margarosanite (Ca2O9PbSi3), at a temperature of 600 K by r2SCAN -> phonon frequency at 50% of cumulative κ_lat (grain size 100 nm) 54 cm-1, phonon frequency at 90% of cumulative κ_lat (grain size 100 nm) 434 cm-1
F6LiMnV (space group P321), at a temperature of 300 K by r2SCAN+U -> phonon frequency at 50% of cumulative κ_lat (grain size 100 nm) 69 cm-1, phonon frequency at 90% of cumulative κ_lat (grain size 100 nm) 186 cm-1